[r²SCAN+rVV10] bare (110) face of InAs, O atom (in ClMoO2; bonded to Mo, and to In of the surface; one of 2 alike) of the adsorbed product of the step MoO2Cl2 → MoO2Cl* + Cl*, at a coverage of 0.64/nm² (remark: the product may have lower forms): interatomic distance between bonded O and Mo atoms = 1.72 angstrom, adsorbate–substrate bond distance d(O–In) = 2.42 angstrom, height relative to the topmost heavy atom of the surface before adsorption = 0.8 angstrom